With DFT-PBE, we obtain for tetragonal Na2KSbI6 [No. 83] a formation energy of -0.92 eV per atom.

Calculations on tetragonal MoRuK2O6 [No. 123] with DFT-PBE yield a formation energy of -1.64 eV per atom.

With LAK, we obtain for cubic Fe2CoO4 [No. 227] (+1% biaxial strain in the (001) plane) a largest spin moment on one atom of 4.168 μB.

Calculations on Ga4Se3S [P3m1] with HSE06@PBE yield a computed smallest direct gap of 1.688 eV.

Calculations on tetragonal Co2RuTa [No. 123] with LAK yield a density of states within about 0.2 eV of the Fermi level of 0.844 states/eV per atom and a mean Fermi velocity of 3.373 10⁵ m/s.

Calculations on Sb2SSeI2 [Pmn21] (+2.4% uniaxial strain along [010]) with PBE+D3(BJ) yield a mean electron effective mass of 0.32 electron masses.

Calculations on defect chalcopyrite Ga2HgSe4 [No. 82] with DFT (r2SCAN) yield a volume of 26.2 Å³ per atom.

With optB88-vdW, we obtain for Pt2SSeTe2 [Pm] (remark: without LO-TO splitting) a highest zone-center phonon frequency of 259 cm⁻¹.